Computed values

| crystal | space group | method | result |
|---|---|---|---|
| ScZr2Zn6 | P6/mmm | GGA-PBEsol | elastic constant C33 130.1 GPa; elastic constant C44 67.79 GPa; Poisson's ratio (Hill average) 0.247; longitudinal speed of sound in a polycrystal 5.281 km/s; transverse speed of sound in a polycrystal 3.062 km/s; elastic Debye temperature 396.4 K |
| LaAlGe2 | P-3m1 | HSE | elastic constant C33 120.7 GPa; elastic constant C44 49.71 GPa; Poisson's ratio (Hill average) 0.307; longitudinal speed of sound in a polycrystal 4.483 km/s; transverse speed of sound in a polycrystal 2.364 km/s; elastic Debye temperature 276.9 K |
| Mg3Sc4Al | P4/mmm | GGA-PBEsol | elastic constant C33 68.88 GPa; elastic constant C44 67.48 GPa; Poisson's ratio (Hill average) 0.262; longitudinal speed of sound in a polycrystal 6.136 km/s; transverse speed of sound in a polycrystal 3.485 km/s; elastic Debye temperature 414.3 K |
| MgPd5Ag4 | P4/mmm | GGA-PBEsol | elastic constant C33 155.1 GPa; elastic constant C44 91.91 GPa; Poisson's ratio (Hill average) 0.383 |
| Ti5NiGa4 | P4/mmm | GGA-PBEsol | elastic constant C33 203.2 GPa; elastic constant C44 106.8 GPa; Poisson's ratio (Hill average) 0.280; longitudinal speed of sound in a polycrystal 5.930 km/s; transverse speed of sound in a polycrystal 3.280 km/s; elastic Debye temperature 444.7 K |
| Sc3Pd2Cu | P-3m1 | GGA-PBEsol | elastic constant C33 180.8 GPa; elastic constant C44 35.42 GPa; Poisson's ratio (Hill average) 0.347; longitudinal speed of sound in a polycrystal 5.030 km/s; transverse speed of sound in a polycrystal 2.432 km/s; elastic Debye temperature 315.4 K |
| TiRh3In2 | P4/mmm | GGA-PBEsol | elastic constant C33 211.4 GPa; elastic constant C44 83.07 GPa; Poisson's ratio (Hill average) 0.345; longitudinal speed of sound in a polycrystal 5.066 km/s; transverse speed of sound in a polycrystal 2.464 km/s; elastic Debye temperature 329.1 K |
| ZrMoCr2C2 | P4mm | GGA-PBEsol | elastic constant C33 505.0 GPa; elastic constant C44 120.9 GPa; Poisson's ratio (Hill average) 0.264; longitudinal speed of sound in a polycrystal 7.766 km/s; transverse speed of sound in a polycrystal 4.396 km/s; elastic Debye temperature 643.9 K |
| Hf3AuCu2Zn3 | P-62m | GGA-PBEsol | elastic constant C33 141.2 GPa; elastic constant C44 92.81 GPa; Poisson's ratio (Hill average) 0.352; longitudinal speed of sound in a polycrystal 4.112 km/s; transverse speed of sound in a polycrystal 1.965 km/s; elastic Debye temperature 260.7 K |
| Ta2Mo | P4/nmm | GGA-PBEsol | elastic constant C33 314.4 GPa; elastic constant C44 80.17 GPa; Poisson's ratio (Hill average) 0.347; longitudinal speed of sound in a polycrystal 4.695 km/s; transverse speed of sound in a polycrystal 2.273 km/s; elastic Debye temperature 296.9 K |
| NaLiMnBr4 | I-4 | HSE | elastic constant C33 9.37 GPa; elastic constant C44 4.52 GPa; largest spin moment on one atom 4.569 μB; Poisson's ratio (Hill average) 0.342; longitudinal speed of sound in a polycrystal 2.054 km/s; transverse speed of sound in a polycrystal 1.008 km/s |
| Ni5AsTe2 | I4/mmm | rVV10 | elastic constant C33 64.88 GPa; elastic constant C44 30.02 GPa; Poisson's ratio (Hill average) 0.314 |
| VCo3Ga2 | P4/mmm | GGA-PBEsol | elastic constant C33 280.0 GPa; elastic constant C44 132.6 GPa; Poisson's ratio (Hill average) 0.307; longitudinal speed of sound in a polycrystal 6.205 km/s; transverse speed of sound in a polycrystal 3.271 km/s; elastic Debye temperature 483.7 K |
| Sr2CaP2O8 | R-3m | GGA-PBEsol | elastic constant C33 216.1 GPa; elastic constant C44 42.48 GPa; Poisson's ratio (Hill average) 0.288; longitudinal speed of sound in a polycrystal 6.266 km/s; transverse speed of sound in a polycrystal 3.420 km/s; elastic Debye temperature 492.1 K |
| Hf6NiGa2 | P-62m | GGA-PBEsol | elastic constant C33 200.2 GPa; elastic constant C44 75.11 GPa; Poisson's ratio (Hill average) 0.282 |
| AgZn2TlS4 | I-42m | GGA-PBEsol | elastic constant C33 88.31 GPa; elastic constant C44 31.61 GPa; highest zone-centre vibration of the computed cell 305.8 cm⁻¹; Poisson's ratio (Hill average) 0.352; longitudinal speed of sound in a polycrystal 4.232 km/s; transverse speed of sound in a polycrystal 2.025 km/s |
| La2Pt2Mg | P4/mbm | DFT-LDA | elastic constant C33 136.7 GPa; elastic constant C44 37.45 GPa; highest zone-centre vibration of the computed cell 206.1 cm⁻¹; Poisson's ratio (Hill average) 0.351; longitudinal speed of sound in a polycrystal 3.604 km/s; transverse speed of sound in a polycrystal 1.728 km/s |
| La5As4S | I4/mmm | GGA-PBEsol | elastic constant C33 178.6 GPa; elastic constant C44 28.24 GPa; Poisson's ratio (Hill average) 0.259; longitudinal speed of sound in a polycrystal 4.632 km/s; transverse speed of sound in a polycrystal 2.643 km/s; elastic Debye temperature 288.9 K |
| In6TeS2Se3 | P3m1 | rVV10 | elastic constant C33 38.05 GPa; elastic constant C44 10.73 GPa; Poisson's ratio (Hill average) 0.285 |
| V8O | P42/mnm | r²SCAN | elastic constant C33 335.0 GPa; elastic constant C44 53.26 GPa; Poisson's ratio (Hill average) 0.351; longitudinal speed of sound in a polycrystal 6.936 km/s; transverse speed of sound in a polycrystal 3.324 km/s; elastic Debye temperature 480.9 K |
| Ti3CuPt2 | P4/mmm | r²SCAN | elastic constant C33 263.5 GPa; elastic constant C44 103.7 GPa; Poisson's ratio (Hill average) 0.331; longitudinal speed of sound in a polycrystal 5.016 km/s; transverse speed of sound in a polycrystal 2.519 km/s; elastic Debye temperature 341.8 K |
| Ru4Pt | P6_3/mmc | GGA-PBEsol | elastic constant C33 607.4 GPa; elastic constant C44 133.4 GPa; Poisson's ratio (Hill average) 0.289 |
| HgB2SnO6 | R-3 | GGA-PBEsol | elastic constant C33 138.7 GPa; elastic constant C44 22.70 GPa; Poisson's ratio (Hill average) 0.371; longitudinal speed of sound in a polycrystal 5.393 km/s; transverse speed of sound in a polycrystal 2.442 km/s; elastic Debye temperature 367.8 K |
| CaInAs | P4/nmm | GGA-PBEsol | elastic constant C33 73.43 GPa; elastic constant C44 15.72 GPa; Poisson's ratio (Hill average) 0.281; longitudinal speed of sound in a polycrystal 3.736 km/s; transverse speed of sound in a polycrystal 2.062 km/s; elastic Debye temperature 230.2 K |
| ordered Ba2IrAl0.75Ga0.25 | R3m | GGA-PBEsol | elastic constant C33 17.93 GPa; elastic constant C44 2.07 GPa; highest zone-centre vibration of the computed cell 311.0 cm⁻¹; energy of mixing from Ba2IrAl and Ba2IrGa in the R3m structure -0.524 meV/atom; Poisson's ratio (Hill average) 0.407; longitudinal speed of sound in a polycrystal 1.974 km/s |
| V3Mo5N8 | P-6m2 | GGA-PBEsol | elastic constant C33 813.0 GPa; elastic constant C44 253.6 GPa; Poisson's ratio (Hill average) 0.231 |
| MgSc2Sn2 | P4/mbm | GGA-PBEsol | elastic constant C33 110.7 GPa; elastic constant C44 58.30 GPa; Poisson's ratio (Hill average) 0.230; longitudinal speed of sound in a polycrystal 5.069 km/s; transverse speed of sound in a polycrystal 3.002 km/s; elastic Debye temperature 349.6 K |
| La2PtSe | P63/mmc | GGA-PBEsol | elastic constant C33 140.7 GPa; elastic constant C44 25.67 GPa; Poisson's ratio (Hill average) 0.325; longitudinal speed of sound in a polycrystal 3.619 km/s; transverse speed of sound in a polycrystal 1.841 km/s; elastic Debye temperature 203.2 K |
| IrGa2 | P-62m | GGA-PBEsol | elastic constant C33 202.7 GPa; elastic constant C44 57.30 GPa; Poisson's ratio (Hill average) 0.355; longitudinal speed of sound in a polycrystal 4.475 km/s; transverse speed of sound in a polycrystal 2.121 km/s; elastic Debye temperature 290.1 K |
| Ta2Co3Au2 | R-3m | GGA-PBEsol | elastic constant C33 297.1 GPa; elastic constant C44 57.58 GPa; Poisson's ratio (Hill average) 0.368; longitudinal speed of sound in a polycrystal 4.309 km/s; transverse speed of sound in a polycrystal 1.966 km/s; elastic Debye temperature 270.3 K |
| Zr2Pt2AlBi | I-42d | GGA-PBEsol | elastic constant C33 206.9 GPa; elastic constant C44 66.14 GPa; Poisson's ratio (Hill average) 0.308; longitudinal speed of sound in a polycrystal 4.518 km/s; transverse speed of sound in a polycrystal 2.380 km/s; elastic Debye temperature 287.0 K |
| Ru4RhAl5 | P4/m | GGA-PBEsol | elastic constant C33 345.8 GPa; elastic constant C44 130.7 GPa; Poisson's ratio (Hill average) 0.277; longitudinal speed of sound in a polycrystal 6.772 km/s; transverse speed of sound in a polycrystal 3.762 km/s; elastic Debye temperature 528.4 K |